DFT results

Calculations on tetragonal La₂TiGaO₆ (No. 123) with GGA-PBE yield a density of states at the Fermi level of 0.313 states/eV per atom and a largest spin moment on one atom of 0.450 μB.
Calculations on tetragonal InAl₂PAs₂ (No. 119) (at 0.5 GPa) with GGA-PBEsol yield a volume of 23.4 Å³/atom.